DFT (PBEsol) predicts that AuCu3-type YPt3 (+1% biaxial strain in the (001) plane) has an ab-plane ρ × λ of 10.49 10⁻¹⁶ Ω m², a ρλ figure of merit for c-axis transport of 10.23 10⁻¹⁶ Ω m², a strain energy per atom of 2.790 meV/atom and an average in-plane stress (σxx + σyy)/2 (tensile > 0) of 2.577 GPa.

MACE-MPA-0 (machine-learned potential) gives TaRhCo2 (space group P4/mmm) (remark: without LO-TO splitting) a highest optical phonon frequency at Γ of 231 cm-1.

DFT (PBEsol) gives tetragonal TaRuNiAl (space group P4mm, tetragonal) a (ρλ)_avg over directions of 8.962 10⁻¹⁶ Ω m², an ab-plane ρ × λ of 8.413 10⁻¹⁶ Ω m², a ρλ figure of merit for c-axis transport of 10.31 10⁻¹⁶ Ω m², a Hill-averaged Poisson ratio of 0.357, a polycrystalline longitudinal elastic wave velocity vl of 5.194 km/s and a S-wave velocity of the polycrystalline material of 2.449 km/s.

DFT (PBE) predicts that tetragonal TiNbAl2 (space group I-4m2, tetragonal) has a N(E) within ~0.2 eV of EF of 0.694 states/eV per atom and an average Fermi velocity of 3.234 10⁵ m/s.